Q: What does r²SCAN+U give for Sr4FeSbO8 (Cmmm)?
A: The elastic constant (C11) is 213 GPa, the elastic constant (C12) is 84.8 GPa, the elastic constant (C13) is 68.1 GPa, the elastic constant (C22) is 240 GPa, the elastic constant (C23) is 89.1 GPa and the elastic constant (C33) is 185 GPa.